Simulation summary

As2Si2TaV (No. 99), +3.6% biaxial strain in the (110) plane; r2SCAN-L; density of states within about 0.2 eV of the Fermi level: 0.276 states/eV per atom
Au2ClF3 (No. 5); LDA+SOC; density of states within about 0.2 eV of the Fermi level: 0.294 states/eV per atom